| Crystal | Case | Functional | Remark | Energy change on moving the solute from its most stable bulk Rh site to the most stable segregation site (negative if bound) [eV] |
|---|---|---|---|---|
| Sn at the Σ5 (210)[001] symmetric tilt grain boundary in fcc Rh | solute concentration per unit boundary area: 1.24 nm⁻² | RPBE | the same calculation in r2SCAN missed its lab check | -0.59 |